Calculated properties

formula & space group & case & method & remark & result \\
\hline
RuAl & Pm-3m & Ca migration by the vacancy mechanism, on Al's site, paired with a vacancy of Al, rich limits set by the pure elements or spontaneous vacancies, ignoring other compounds & PBEsol on r²SCAN geometries & the same calculation in r2SCAN missed its lab check; an upper bound; the vacancy wasn't relaxed in its final electronic state; diffusion in real samples may be far faster & diffusion activation energy at the equilibrium vacancy concentration under Ru-rich conditions 5.57 eV; diffusion activation energy at the equilibrium vacancy concentration under Al-rich conditions 6.83 eV \\
RhAl & Pm-3m & Ti migration by the vacancy mechanism, on Al's site, paired with a vacancy of Al, rich limits set by the pure elements or spontaneous vacancies, ignoring other compounds & RPBE on r²SCAN geometries & the same calculation in r2SCAN missed its lab check; diffusion in real samples may be far faster & diffusion activation energy at the equilibrium vacancy concentration under Rh-rich conditions 2.47 eV; diffusion activation energy at the equilibrium vacancy concentration under Al-rich conditions 4.05 eV \\
NiSi2 & Fm-3m & Ag migration by the vacancy mechanism, on Si's site, paired with a vacancy of Si, rich limits set by the pure elements or spontaneous vacancies, ignoring other compounds & optB86b-vdW on r²SCAN geometries & the same calculation in r2SCAN missed its lab check; an upper bound; diffusion in real samples may be far faster & diffusion activation energy at the equilibrium vacancy concentration under Ni-rich conditions 1.45 eV; diffusion activation energy at the equilibrium vacancy concentration under Si-rich conditions 1.94 eV \\
Ti$_5$Si$_3$ & P6$_3$/mcm, hexagonal & vacancy-mediated migration of lanthanum, Ti-site species + V_Ti pair, chemical-potential range cut off by elemental precipitation or spontaneous vacancies, stability against other compounds not imposed & optB86b-vdW on r²SCAN geometries & the same calculation in r2SCAN missed its lab check; an upper bound; diffusion in real samples may be far faster & diffusion activation energy at the equilibrium vacancy concentration under Ti-rich conditions 5.22 eV; diffusion activation energy at the equilibrium vacancy concentration under Si-rich conditions 3.98 eV \\
Zr & P6$_3$/mmc, hexagonal & vacancy-mediated migration of germanium, substitutional on the Zr site, paired with V_Zr & optB86b-vdW on r²SCAN geometries & the same calculation in r2SCAN missed its lab check on differences between solutes & intrinsic diffusion activation energy (equilibrium vacancies) 3.04 eV; Q at fixed vacancy concentration 0.87 eV \\
HfC & Fm-3m, cubic & vacancy-mediated migration of scandium, Hf-site species + V_Hf pair, chemical-potential range cut off by elemental precipitation or spontaneous vacancies, stability against other compounds not imposed & optB86b-vdW on r²SCAN geometries & the same calculation in r2SCAN missed its lab check; a lower path may be missing; diffusion in real samples may be far faster & diffusion activation energy at the equilibrium vacancy concentration under Hf-rich conditions 13.32 eV; diffusion activation energy at the equilibrium vacancy concentration under C-rich conditions 11.90 eV \\
Ti$_3$SiC$_2$ & P6$_3$/mmc, hexagonal & vacancy-mediated migration of rhodium, substitutional on the Si site, paired with V_Si & optB86b-vdW on r²SCAN geometries & the same calculation in r2SCAN missed its lab check; a lower path may be missing; diffusion in real samples may be far faster & activation energy of diffusion with equilibrium vacancies, referenced to bulk Si 3.07 eV \\
NbN & P-6m2 & Os migration by the vacancy mechanism, on N's site, paired with a vacancy of N, rich limits set by the pure elements or spontaneous vacancies, ignoring other compounds & RPBE on r²SCAN geometries & the same calculation in r2SCAN missed its lab check; may not be converged with the cell's size; diffusion in real samples may be far faster & diffusion activation energy at the equilibrium vacancy concentration under Nb-rich conditions 3.05 eV; diffusion activation energy at the equilibrium vacancy concentration under N-rich conditions 4.96 eV \\